Formula, System, Theory, Remark, Result
gaseous MoO2F, name: fluorodioxomolybdenum, G0W0@ωB97X-D3(BJ)//ωB97X-D3(BJ), not checked against measurements, "binding energy of occupied level 1 (counted from the highest, with levels of like energy grouped) 9.9 eV; binding energy of occupied level 2 (counted from the highest, with levels of like energy grouped) 12.1 eV; binding energy of occupied level 3 (counted from the highest, with levels of like energy grouped) 12.9 eV; binding energy of occupied level 4 (counted from the highest, with levels of like energy grouped) 13.3 eV; binding energy of occupied level 5 (counted from the highest, with levels of like energy grouped) 14.1 eV; binding energy of occupied level 6 (counted from the highest, with levels of like energy grouped) 14.6 eV"
gaseous Ca(OH), name: hydroxocalcium, G0W0@ωB97X-D3(BJ)//ωB97X-D3(BJ), not checked against measurements, "binding energy of occupied level 1 (counted from the highest, with levels of like energy grouped) 5.8 eV; binding energy of occupied level 2 (counted from the highest, with levels of like energy grouped) 10.3 eV; binding energy of occupied level 3 (counted from the highest, with levels of like energy grouped) 15.0 eV; binding energy of occupied level 4 (counted from the highest, with levels of like energy grouped) 28.4 eV"
gaseous H2Se, name: hydrogen selenide, G0W0@ωB97X-D3(BJ)//ωB97X-D3(BJ), -, "binding energy of occupied level 1 (counted from the highest, with levels of like energy grouped) 9.7 eV; binding energy of occupied level 2 (counted from the highest, with levels of like energy grouped) 12.9 eV; binding energy of occupied level 3 (counted from the highest, with levels of like energy grouped) 14.7 eV"
gaseous HfI(NMe2)2, name: bis(dimethylamido)iodohafnium, G0W0@ωB97X-D3(BJ)//ωB97X-D3(BJ), not checked against measurements, "binding energy of occupied level 1 (counted from the highest, with levels of like energy grouped) 6.2 eV; binding energy of occupied level 2 (counted from the highest, with levels of like energy grouped) 8.6 eV; binding energy of occupied level 3 (counted from the highest, with levels of like energy grouped) 8.9 eV; binding energy of occupied level 4 (counted from the highest, with levels of like energy grouped) 9.4 eV; binding energy of occupied level 5 (counted from the highest, with levels of like energy grouped) 9.5 eV; binding energy of occupied level 6 (counted from the highest, with levels of like energy grouped) 10.4 eV"
gaseous B(CH2tBu)Cl2, name: dichloro(neopentyl)borane, G0W0@ωB97X-D3(BJ)//ωB97X-D3(BJ), -, "binding energy of occupied level 1 (counted from the highest, with levels of like energy grouped) 11.0 eV; binding energy of occupied level 2 (counted from the highest, with levels of like energy grouped) 11.5 eV; binding energy of occupied level 3 (counted from the highest, with levels of like energy grouped) 11.8 eV; binding energy of occupied level 4 (counted from the highest, with levels of like energy grouped) 11.9 eV; binding energy of occupied level 5 (counted from the highest, with levels of like energy grouped) 12.4 eV; binding energy of occupied level 6 (counted from the highest, with levels of like energy grouped) 13.2 eV"
gaseous AlH(OMe)2, name: hydridodimethoxoaluminium, G0W0@ωB97X-D3(BJ)//ωB97X-D3(BJ), -, "binding energy of occupied level 1 (counted from the highest, with levels of like energy grouped) 10.7 eV"
gaseous TiCl4(NMe3), name: tetrachloro(trimethylamine)titanium, G0W0@ωB97X-D3(BJ)//ωB97X-D3(BJ), not checked against measurements, "binding energy of occupied level 1 (counted from the highest, with levels of like energy grouped) 10.7 eV; binding energy of occupied level 2 (counted from the highest, with levels of like energy grouped) 10.7 eV; binding energy of occupied level 3 (counted from the highest, with levels of like energy grouped) 11.4 eV; binding energy of occupied level 4 (counted from the highest, with levels of like energy grouped) 11.9 eV; binding energy of occupied level 5 (counted from the highest, with levels of like energy grouped) 12.1 eV; binding energy of occupied level 6 (counted from the highest, with levels of like energy grouped) 12.5 eV"
gaseous NiCp, name: (cyclopentadienyl)nickel, G0W0@ωB97X-D3(BJ)//ωB97X-D3(BJ), not checked against measurements, "binding energy of occupied level 1 (counted from the highest, with levels of like energy grouped) 6.7 eV; binding energy of occupied level 2 (counted from the highest, with levels of like energy grouped) 7.2 eV; binding energy of occupied level 3 (counted from the highest, with levels of like energy grouped) 7.6 eV; binding energy of occupied level 4 (counted from the highest, with levels of like energy grouped) 7.6 eV; binding energy of occupied level 5 (counted from the highest, with levels of like energy grouped) 8.2 eV; binding energy of occupied level 6 (counted from the highest, with levels of like energy grouped) 8.4 eV"
gaseous PMe2(tBu), name: (tert-butyl)dimethylphosphine, G0W0@ωB97X-D3(BJ)//ωB97X-D3(BJ), -, "binding energy of occupied level 1 (counted from the highest, with levels of like energy grouped) 8.4 eV; binding energy of occupied level 2 (counted from the highest, with levels of like energy grouped) 10.5 eV; binding energy of occupied level 3 (counted from the highest, with levels of like energy grouped) 11.3 eV; binding energy of occupied level 4 (counted from the highest, with levels of like energy grouped) 12.0 eV; binding energy of occupied level 5 (counted from the highest, with levels of like energy grouped) 13.1 eV; binding energy of occupied level 6 (counted from the highest, with levels of like energy grouped) 13.5 eV"
gaseous Ti(NH2), name: amidotitanium, G0W0@ωB97X-D3(BJ)//ωB97X-D3(BJ), not checked against measurements, "binding energy of occupied level 1 (counted from the highest, with levels of like energy grouped) 6.4 eV; binding energy of occupied level 2 (counted from the highest, with levels of like energy grouped) 6.9 eV; binding energy of occupied level 3 (counted from the highest, with levels of like energy grouped) 7.3 eV; binding energy of occupied level 4 (counted from the highest, with levels of like energy grouped) 9.0 eV; binding energy of occupied level 5 (counted from the highest, with levels of like energy grouped) 12.1 eV; binding energy of occupied level 6 (counted from the highest, with levels of like energy grouped) 15.3 eV"
gaseous B(allyl)Me2, name: (allyl)dimethylborane, G0W0@ωB97X-D3(BJ)//ωB97X-D3(BJ), -, "binding energy of occupied level 1 (counted from the highest, with levels of like energy grouped) 9.4 eV; binding energy of occupied level 2 (counted from the highest, with levels of like energy grouped) 11.2 eV; binding energy of occupied level 3 (counted from the highest, with levels of like energy grouped) 11.5 eV; binding energy of occupied level 4 (counted from the highest, with levels of like energy grouped) 12.6 eV; binding energy of occupied level 5 (counted from the highest, with levels of like energy grouped) 13.2 eV; binding energy of occupied level 6 (counted from the highest, with levels of like energy grouped) 13.7 eV"